DFT results

Q: What does DFT-HSE06 give for Zr on Al's site next to a vacancy of N in wurtzite AlN (space group P63mc) (charge 0, spin 1, about Cs symmetry, nucleus: N with 4 Al at 1.88 to 1.92 Å, 3.64 Å from the atom with the most spin, mean of 2 alike)?
A: The ¹⁴N HFC principal value Aii (lowest in magnitude) is 7.10 MHz, the nitrogen-14 hyperfine interaction tensor eigenvalue with the middle absolute value is 7.13 MHz, the largest-magnitude principal value of the ¹⁴N hyperfine tensor is 10.4 MHz and the part of the ¹⁴N hyperfine constant a_iso due to core-electron spin polarization is -0.88 MHz.